Calculations on C16H16N2Se4 [P-1] with r²SCAN+D3(BJ) (remark: doubtful) yield an average electron effective mass of 2.13 m₀.
With DFT (PBEsol), we obtain for BaNaTe3Y [Cmcm] an average electron effective mass of 0.46 m₀.